DFT results

According to scalar-relativistic CCSD(T), an isolated pair of neutral Hg and Bi atoms (lowest electronic state found, relative to the separate atoms) (remark: not checked against measurements) has an interaction energy ΔE_int at 0.9 Å of 681.1 eV, an interaction energy ΔE_int at 1 Å of 432.8 eV and an interaction energy ΔE_int at 1.1 Å of 278.7 eV.

According to rev-vdW-DF2//r²SCAN+rVV10, the reaction Mo(NMe2)4 → Mo(NMe2)3* + NMe2* (Mo(NMe2)4 = tetrakis(dimethylamido)molybdenum) at a full inhibitor layer of acetic acid (bound by AcOH → C2H3O* + O* + ½ H2; 3.9 per nm²), less one molecule per cell, on bare Mo(110) (1.54 nm² cell) (remark: not checked against measurements; its electronic state is in doubt; the adsorbed precursor is ionized, so this holds only at about one per cell) has an energy barrier with respect to the adsorbed state of 0.46 eV.

According to HSE06 hybrid DFT, an Al atom occupying a Ti lattice site in rutile (titania) (charge +1, spin 1, about Cs symmetry, nucleus: O with 3 Ti at 1.92 to 2.04 Å, 2.75 Å from the atom with the most spin, mean of 2 alike) has an a_iso(¹⁷O) of -5.46 MHz, a uniaxial hyperfine constant b of the oxygen-17 nucleus (A∥ = a + 2b) of 2.36 MHz, an electric quadrupole interaction constant eQV_zz/h of O-17 of -1.70 MHz, an electric field gradient asymmetry parameter of 0.89, a ∫(ρ↑ − ρ↓) dV over the atom's Voronoi cell of 0.050 electrons and a s-projected spin magnetization within the atom's PAW sphere of 0.002 electrons.

At the PBE0-D3(BJ) level, the gas-phase reaction SnMe3(OiPr) → SnMe3 + OiPr shows a reactant Sn-O distance to the leaving group of 1.986 angstrom, a total WMBO to the leaving ligand of 0.69, a relaxed force constant of the dissociating bond of 290 N/m, a q_Bader(LG), reactant (LG = leaving group) of -0.68 e and a vertical electronic dissociation energy (unrelaxed fragments) of 354 kJ mol⁻¹.

According to r²SCAN+rVV10, SnS-structured monolayer SnSe (+4% armchair strain, transverse lattice parameter fixed, optimized from a polar starting geometry) (remark: not checked against measurements) has an armchair lattice parameter aac of 4.661 angstrom, a zigzag lattice constant of 4.176 angstrom, a thickness measured from the bottom atomic plane to the top atomic plane of 2.90 angstrom, a polar displacement of the metal atoms along the armchair direction of 0.472 angstrom, an in-plane P_2D of 355 pC/m and an effective charge per metal atom averaged over the polar displacement of 4.6 e.

At the r²SCAN+rVV10 level, an isolated slab with 8 metal-atom layers built from bulk ferroelectric Pca21 HfO₂ in the (111) orientation (polar along c, each face carrying 4 H₂O per 45 Å² cell, with 1 H⁺ fewer on the positive face and 1 more on the negative face) (remark: not checked against measurements) shows a d_1,2 (cation layers numbered from the P+ surface) of 2.942 angstrom, a d_2,3 (cation layers numbered from the P+ surface) of 2.938 angstrom, a d_3,4 (cation layers numbered from the P+ surface) of 2.938 angstrom, a d_4,5 (cation layers numbered from the P+ surface) of 2.938 angstrom, a d_5,6 (cation layers numbered from the P+ surface) of 2.939 angstrom and a d_6,7 (cation layers numbered from the P+ surface) of 2.938 angstrom.

At the r²SCAN-D4//ωB97X-D3(BJ) level, gaseous SiMe3Cl (name: chlorotrimethylsilane) (remark: not checked against measurements) shows a vertical ionization potential of 10.04 eV and an ionization energy (adiabatic) of 9.48 eV.

According to RPBE on rescaled PBEsol geometries, the (7 -1 1) surface plane of titanium mononitride (TiN) in #225 (unreconstructed stepped surface with (100) terraces, edge termination favoured by PBEsol at midpoint chemical potentials, minimum coordination number 3 (on N), N-enriched by 0.5 atoms per period vs. bulk and terraces) (remark: not checked against measurements) has a surface formation energy (chemical potentials midway between the pure elements' limits) of 1.44 J m-2.